fcc Li
functional: PBE
computed electronic band gap: 0.00 eV
experimental value: Li (bcc, Im-3m): band gap 0 eV (a metal, no gap)

Nb2WCrN4 (space group #38)
functional: LAK
net spin moment: 0.24 μB/atom

AgCuIn (space group #107), [001] axis strained uniaxially by -0.5%
functional: r2SCAN
density of electronic states g(E) within roughly 0.2 eV on either side of the Fermi level: 0.234 states/eV per atom
⟨vF⟩: 12.61 10⁵ m/s

AuInCr4Se8 (space group #216)
functional: r2SCAN
net spin moment: 0.86 μB/atom

sillimanite (Al2SiO5), +0.8% (100) biaxial strain
functional: PBEsol
direction-averaged hole mass mh (harmonic mean): 2.439 m_0
energy difference ΔE with respect to the unstrained lattice: 1.197 meV per atom
mean in-plane stress (negative in compression): 2.431 GPa

Au2In (space group #194)
functional: optB88-vdW
density of electronic states g(E) within roughly 0.2 eV on either side of the Fermi level: 0.247 states/eV per atom

AlIn2GaO6 (space group #146)
functional: vdW-DF-cx
effective mass of electrons: 0.21 m_0

Cu2InGaO4 (space group #164)
functional: PBE+U
computed min. direct gap: 1.407 eV

ZnTlGaO4 (space group #160), under 1.5 GPa pressure
functional: SCAN
direction-averaged hole mass mh (harmonic mean): 0.856 m_0

TiO2 (space group #152), uniaxially strained by +1% along [11-20], zero transverse strain
functional: r2SCAN
effective mass of electrons: 1.20 m_0
experimental value: unstrained TiO2 (anatase, I41/amd): electron mass 1 m_e (smallest effective mass, slightly oxygen-deficient)

AlB7As8 (space group #44)
functional: PBE+D3(BJ)
volumetric mass density: 3.964 g cm⁻³
average distance from each atom to its closest neighbor: 1.982 angstrom
lattice constant a: 3.447 angstrom
b lattice parameter: 28.17 angstrom
c: 6.058 angstrom
average As-site bond length (first coordination sphere): 1.986 angstrom

SnSi3C2Ge2 (space group P3m1)
functional: rev-vdW-DF2
atomic volume: 16.2 Å^3/atom

MgGeSi2P4 (space group #82)
functional: LDA
formation enthalpy: -0.14 eV atom⁻¹

Pd2SeTe (space group #187), -1% (0001) biaxial strain
functional: PBE+SOC
computed electronic band gap: 0.00 eV

SbSI (space group #62), [010], [100] shear strain component = +1.5%
functional: LDA
remark: doubtful: differences from other cells or methods may come from unequal k-meshes, smearings or other settings
effective mass of electrons: 0.29 m_0

Dy5Eu3CoGa3 (space group P63mc)
functional: PBE+U
atomic volume: 26.9 Å^3/atom